compound & symmetry & system & functional & remark & energy difference ΔE with respect to the FM-initialised solution [meV per Mn atom] \\
\hline
MnIr3 & I4/mmm & spins 120° spiral & DFT-LDA & doubtful & -29.90 \\
LaMnGe & Pmmn, #59 & two-up, two-down spin sequence & DFT-LDA & doubtful: it includes the strain energy of another functional's geometry & -6.958 \\
LiMnAu2 & Fm-3m & spins up-up-down-down & DFT (PBEsol) & doubtful & 25.53 \\
MgMnF6 & Fm-3m, #225 & +−+− spin arrangement & HSE12 & doubtful: the k-mesh, or the interpolation on it, may be too coarse & -2.569 \\
Ge2MnSe4 & C2/m & spins 120° spiral & DFT (PBEsol) & doubtful & 15.64 \\
MnCo2B4 & Immm, #71 & two-up, two-down spin sequence & DFT (r2SCAN) & doubtful & 6.608 \\
Hf2Mn3Ir & R-3m, #166 & collinear up-up-down state & AM05 & doubtful: it includes the strain energy of another functional's geometry & -21.36 \\
MnReIr8 & P4/m, #83 & collinear up-up-down state & hybrid DFT (HSE06) & doubtful & 8.395 \\
MnAl & Pm-3m, #221 & two-up, two-down spin sequence & hybrid DFT (HSE06) & doubtful: it includes the strain energy of another functional's geometry & 150.1 \\
MnPdSb4 & P2/m, #10 & +−+− spin arrangement & hybrid DFT (HSE06) & doubtful: it includes the strain energy of another functional's geometry & -0.683 \\
Mn3Cu3Se8 & R-3m, #166 & collinear up-up-down state & HISS & doubtful: the result may owe much to the strain of another method's geometry & 104.7 \\
TaMnIr2 & P4/mmm, #123 & collinear up-up-down state & r²SCAN+SOC & doubtful & 30.04 \\
ZrNbMn4 & F-43m, #216 & moments at tetrahedral angles & rev-vdW-DF2 & doubtful: it includes the strain energy of another functional's geometry & 17.91 \\
Ti2Mn2Ir2GaSi & C222 & spins up-up-down & hybrid DFT (HSE06) & doubtful: it includes the strain energy of another functional's geometry & -75.01 \\
TiMn2 & Fd-3m, #227 & two-up, two-down spin sequence & SCAN+rVV10 & doubtful: it includes the strain energy of another functional's geometry & -28.95 \\
MnSnGe & I4mm, #107 & 90° spiral magnetic order & DFT (PBEsol) & doubtful & 89.77 \\
Cu2MnSn & Fm-3m & spins up-up-down-down & DFT (r2SCAN) & doubtful & 95.85 \\
LaPdMnGe2 & I-4m2, #119 & collinear up-up-down state & AM05 & doubtful & 20.15 \\
TaMnRhPt & Pmmm, #47 & collinear up-up-down state & PBEsol+SOC & doubtful & 54.56 \\
MnSnSe4 & P2/m, #10 & two-up, two-down spin sequence & rVV10 & doubtful & 5.118 \\
CMn2 & C2/m, #12 & two-up, two-down spin sequence & AM05 & doubtful: it includes the strain energy of another functional's geometry & 19.74 \\
Mn2AlB2 MAB phase & Cmmm, #65 & collinear up-up-down state & DFT (r2SCAN) & doubtful: it includes the strain energy of another functional's geometry & -21.76 \\
CdMnOS & Pmmn & spins up-down-up-down & OFR2 & doubtful & -62.57 \\
TiMn2Pt & P4/mmm & spins up-down-up-down & DFT (r2SCAN) & doubtful & 273.2 \\
PbMnWO6 & P312 & spins up-up-down-down & HSE12s & doubtful: the k-mesh, or the interpolation on it, may be too coarse & 1.316 \\
MnPd5Bi & P4/mmm, #123 & collinear up-up-down state & DFT (r2SCAN) & doubtful & 32.09 \\
MnMoAs2 & Pmn2_1, #31 & two-up, two-down spin sequence & hybrid DFT (HSE06) & doubtful & 273.5 \\
MnAlGe & Pmmn, #59 & +−+− spin arrangement & DFT (PBEsol) & doubtful & 181.4 \\
ZrMn6Ge6 & P6/mmm, #191 & 120° spin structure & hybrid DFT (HSE06) & doubtful & 4.877 \\
MnB4 & Immm & spins 120° spiral & hybrid DFT (HSE06) & doubtful: it includes the strain energy of another functional's geometry & -19.24 \\
Mn2N & P-31m, #162 & collinear up-up-down state & DFT (r2SCAN) & doubtful & -138.5 \\
Mn2PtAl3 & Pmmm, #47 & two-up, two-down spin sequence & hybrid DFT (HSE06) & doubtful: it includes the strain energy of another functional's geometry & -66.29 \\